Simulation summary

We ran scalar-relativistic PBE0 on the Ga + Zr system (two neutral atoms in free space) (head-on approach along the lowest potential curve found, at the stated c.m. energy) (remark: not checked against measurements) and found that its minimum interatomic separation R_min in a collision at 1000 eV is 0.611 Å and its minimum interatomic separation R_min in a collision at 3000 eV is 0.4312 Å.
When an isolated pair of neutral Zr and Pd atoms (lowest electronic state found, head-on collision, by centre-of-mass energy) is calculated with scalar-relativistic MP2 (remark: not checked against measurements), the minimum interatomic separation R_min in a collision at 1 eV is 1.733 Å, the minimum interatomic separation R_min in a collision at 3 eV is 1.673 Å, the minimum interatomic separation R_min in a collision at 10 eV is 1.543 Å, the minimum interatomic separation R_min in a collision at 30 eV is 1.366 Å, the minimum interatomic separation R_min in a collision at 100 eV is 1.128 Å and the minimum interatomic separation R_min in a collision at 300 eV is 0.910 Å.
When an isolated pair of neutral Ca and Cs atoms (lowest electronic state found, head-on collision, by centre-of-mass energy) is calculated with scalar-relativistic MP2 (remark: not checked against measurements), the minimum interatomic separation R_min in a collision at 3000 eV is 0.4211 Å.
We ran scalar-relativistic MP2 on an isolated pair of neutral Tc and Ir atoms (lowest electronic state found, head-on collision, by centre-of-mass energy) (remark: not checked against measurements; lacks spin-orbit coupling, which matters here; less sure, as one determinant describes the pair poorly; far from CCSD(T), as second order isn't enough) and found that its minimum interatomic separation R_min in a collision at 1 eV is 1.663 Å and its minimum interatomic separation R_min in a collision at 3 eV is 1.629 Å.
When an isolated pair of neutral O and Ti atoms (lowest electronic state found, head-on collision, by centre-of-mass energy) is calculated with scalar-relativistic CCSD(T) (remark: not checked against measurements), the minimum interatomic separation R_min in a collision at 1 eV is 1.210 Å, the minimum interatomic separation R_min in a collision at 3 eV is 1.173 Å, the minimum interatomic separation R_min in a collision at 10 eV is 1.078 Å, the minimum interatomic separation R_min in a collision at 30 eV is 0.927 Å, the minimum interatomic separation R_min in a collision at 100 eV is 0.732 Å and the minimum interatomic separation R_min in a collision at 300 eV is 0.557 Å.
We ran scalar-relativistic MP2 on the B + Tl system (two neutral atoms in free space) (head-on approach along the lowest potential curve found, at the stated c.m. energy) (remark: not checked against measurements; lacks spin-orbit coupling, which matters here) and found that its minimum interatomic separation R_min in a collision at 1 eV is 1.682 Å, its minimum interatomic separation R_min in a collision at 3 eV is 1.569 Å, its minimum interatomic separation R_min in a collision at 10 eV is 1.373 Å, its minimum interatomic separation R_min in a collision at 30 eV is 1.131 Å and its minimum interatomic separation R_min in a collision at 100 eV is 0.866 Å.
When the Ca + Re system (two neutral atoms in free space) (head-on approach along the lowest potential curve found, at the stated c.m. energy) is calculated with scalar-relativistic r2SCAN (remark: not checked against measurements; lacks spin-orbit coupling, which matters here), the minimum interatomic separation R_min in a collision at 1 eV is 1.914 Å, the minimum interatomic separation R_min in a collision at 3 eV is 1.768 Å, the minimum interatomic separation R_min in a collision at 10 eV is 1.550 Å, the minimum interatomic separation R_min in a collision at 30 eV is 1.331 Å and the minimum interatomic separation R_min in a collision at 100 eV is 1.070 Å.
When the Ru + Bi system (two neutral atoms in free space) (head-on approach along the lowest potential curve found, at the stated c.m. energy) is calculated with scalar-relativistic LDA (remark: not checked against measurements), the minimum interatomic separation R_min in a collision at 300 eV is 1.005 Å, the minimum interatomic separation R_min in a collision at 1000 eV is 0.753 Å and the minimum interatomic separation R_min in a collision at 3000 eV is 0.553 Å.
We ran scalar-relativistic LDA on an isolated pair of neutral N and Te atoms (lowest electronic state found, head-on collision, by centre-of-mass energy) (remark: not checked against measurements) and found that its minimum interatomic separation R_min in a collision at 1000 eV is 0.4543 Å and its minimum interatomic separation R_min in a collision at 3000 eV is 0.2902 Å.
When the Mg + Hg system (two neutral atoms in free space) (head-on approach along the lowest potential curve found, at the stated c.m. energy) is calculated with scalar-relativistic r2SCAN (remark: not checked against measurements), the minimum interatomic separation R_min in a collision at 1 eV is 2.265 Å, the minimum interatomic separation R_min in a collision at 3 eV is 1.982 Å, the minimum interatomic separation R_min in a collision at 10 eV is 1.647 Å, the minimum interatomic separation R_min in a collision at 30 eV is 1.347 Å, the minimum interatomic separation R_min in a collision at 100 eV is 1.052 Å and the minimum interatomic separation R_min in a collision at 300 eV is 0.799 Å.
We ran scalar-relativistic LDA on the Fe + Br system (two neutral atoms in free space) (head-on approach along the lowest potential curve found, at the stated c.m. energy) (remark: not checked against measurements) and found that its minimum interatomic separation R_min in a collision at 1 eV is 1.625 Å, its minimum interatomic separation R_min in a collision at 3 eV is 1.565 Å, its minimum interatomic separation R_min in a collision at 10 eV is 1.433 Å, its minimum interatomic separation R_min in a collision at 30 eV is 1.247 Å, its minimum interatomic separation R_min in a collision at 100 eV is 1.004 Å and its minimum interatomic separation R_min in a collision at 300 eV is 0.791 Å.
We ran scalar-relativistic r2SCAN on an isolated pair of neutral S and Cd atoms (lowest electronic state found, head-on collision, by centre-of-mass energy) (remark: not checked against measurements) and found that its minimum interatomic separation R_min in a collision at 1000 eV is 0.562 Å and its minimum interatomic separation R_min in a collision at 3000 eV is 0.382 Å.